Simulation summary

Within r2SCAN+rVV10, MgTiCl6 (space group R3) is found to have a total magnetic moment per atom of 0.0 μB per atom.

Within DFT (PBE), KAu₃Ge (space group P4mm) is found to have a total magnetic moment per atom of 0.0 μB per atom.

YGe₂ (space group Cmmm) was studied in DFT (r2SCAN), where its total magnetic moment per atom equals 0.0 μB per atom.

NaAlO2 (space group Pbca) was studied in DFT (r2SCAN), where its total magnetic moment per atom equals 0.0 μB per atom.

Within DFT (r2SCAN), Zr2TlC (space group P63/mmc) is found to have a total magnetic moment per atom of 0.0 μB per atom.

Cd2As3I (space group C2/c) was studied in hybrid DFT (HSE06), where its total magnetic moment per atom equals 0.0 μB per atom.

Cs4Sn2Bi3As (space group Cm) was studied in DFT (r2SCAN), where its total magnetic moment per atom equals 0.0 μB per atom.

BiAsSe₃ (space group R3m) was studied in r2SCAN+rVV10, where its total magnetic moment per atom equals 0.0 μB per atom.

Within DFT (r2SCAN), YAgS2 (space group I41md) is found to have a total magnetic moment per atom of 0.0 μB per atom.

Within DFT (PBEsol), BaAg2CuTe3 (space group C2/m) is found to have a total magnetic moment per atom of 0.0 μB per atom.

Mg₃Ga₄Se₉ (space group P-3m1) was studied in r2SCAN+rVV10, where its total magnetic moment per atom equals 0.0 μB per atom.

Within DFT (r2SCAN), In2Se3 (space group Imm2) is found to have a total magnetic moment per atom of 0.0 μB per atom.

rocksalt SnSe was studied in HSE06+D3, where its total magnetic moment per atom equals 0.0 μB per atom.

Within r2SCAN+rVV10, Bi₃SI₃ (space group P2₁/m) is found to have a total magnetic moment per atom of 0.0 μB per atom.

Within DFT (r2SCAN), LaPdSn (space group P-62m) is found to have a total magnetic moment per atom of 0.0 μB per atom.

Mg₂TaN₃ (space group Immm) was studied in DFT (r2SCAN), where its total magnetic moment per atom equals 0.0 μB per atom.

Within DFT (r2SCAN), CuReO₃F₂ (space group P2₁/m) is found to have a total magnetic moment per atom of 0.0 μB per atom.

Within DFT (PBEsol), Ca₂PbCl₆ (space group P-31m) is found to have a total magnetic moment per atom of 0.0 μB per atom.

ZnAs₂ (space group I4₁/amd) was studied in r2SCAN+rVV10, where its total magnetic moment per atom equals 0.0 μB per atom.

Within DFT (r2SCAN), TlScBr₂F₂ (space group P4/mmm) is found to have a total magnetic moment per atom of 0.0 μB per atom.

Within DFT (r2SCAN), NaTl2GaF6 (space group Fm-3m) is found to have a total magnetic moment per atom of 0.0 μB per atom.

Within r2SCAN+rVV10, LaThN2I (space group I4mm) is found to have a total magnetic moment per atom of 0.0 μB per atom.

Within DFT (r2SCAN), YCd₂ (space group P6/mmm) (remark: the magnetic order is undecided) is found to have a total magnetic moment per atom of 0.0 μB per atom.

Within r2SCAN+rVV10, NaAgPb₅ (space group P4/mmm) is found to have a total magnetic moment per atom of 0.0 μB per atom.

MgBAsO₄ (space group Pnma) was studied in hybrid DFT (HSE06), where its total magnetic moment per atom equals 0.0 μB per atom.

Within DFT (r2SCAN), Ho₂ScTaO₇ (space group Imma) (remark: 4f moments left out) is found to have a total magnetic moment per atom of 0.0 μB per atom.

Within r2SCAN+rVV10, YBiSe (space group P4/nmm) is found to have a total magnetic moment per atom of 0.0 μB per atom.

Within hybrid DFT (HSE06), Rb₃AgO (space group Pm-3m) is found to have a total magnetic moment per atom of 0.0 μB per atom.

Within r2SCAN+rVV10, KCoTiO₄ (space group Pma2) is found to have a total magnetic moment per atom of 0.0 μB per atom.

Within r2SCAN+rVV10, Ruddlesden-Popper Ba₃Zr₂S₇ (space group I4/mmm) is found to have a total magnetic moment per atom of 0.0 μB per atom.

Y₄As₃Se (space group Pm-3m) was studied in DFT (r2SCAN), where its total magnetic moment per atom equals 0.0 μB per atom.

LiY₂AgS₄ (space group P2/m) was studied in DFT (r2SCAN), where its total magnetic moment per atom equals 0.0 μB per atom.